Task: estimate the r2SCAN+rVV10 result for H2O adsorbed on a full inhibitor layer of methanethiol (bound by MeSH + OH* → CH3S* + H2O; 3.3 per nm²) on amorphous HfO2 with 6.7 OH per nm² (1.19 nm² cell) (remark: this method missed its lab check on layers' densities and losses; one patch of a glass that a learned potential made).
Answer: energy change on adsorption of the intact molecule (negative if bound) -0.61 eV

Q: What does optB88-vdW//r2SCAN+rVV10 give for the reaction O-H* + Ru(cymene)(chd) → O-Ru(chd)(cymene·H)* (Ru(cymene)(chd) = (1,3-cyclohexadiene)(p-cymene)ruthenium) on amorphous MoO3 with 4.1 OH per nm² (a model of molybdenum's native oxide) (1.46 nm² cell) (remark: not checked against measurements; a structure isn't fully relaxed; one patch of a glass that a learned potential made)?
A: The reaction energy from the separated reactants to the adsorbed products, with the surface annealed is -1.19 eV.

Q: What does r2SCAN+rVV10 give for the reaction O-[C6H15Si]* + HfCl4 → O-HfCl3* + [C6H15Si]Cl at a full inhibitor layer of (tert-butyl)(dimethylamino)dimethylsilane (bound by SiMe2(tBu)(NMe2) + H* → SiC6H15* + C2H7N; 2.1 per nm²), less one molecule per cell, on a-SiO2 with an OH site density of 4.1 sites/nm² (1.45 nm² supercell) (remark: one patch of a glass that a learned potential made; the slab has a lower form)?
A: The reacting Si–Cl bond distance at the saddle point is 2.76 Å, the reacting Hf–O bond distance at the saddle point is 2.18 Å, the reacting Si–O bond distance at the saddle point is 2.43 Å and the reacting Hf–Cl bond distance at the saddle point is 2.44 Å.

Task: estimate the rev-vdW-DF2//r2SCAN+rVV10 result for the reaction Ge-H* + MoOCl4 → Ge-MoOCl3* + HCl on Ge(100)-(2×1), with one H on each dimer atom (1.28 nm² cell) (remark: r2SCAN+rVV10 missed its lab check on barriers; an electron probably moves on adsorption; the path was followed in a higher electronic state).
Answer: activation barrier relative to the adsorbed state 0.96 eV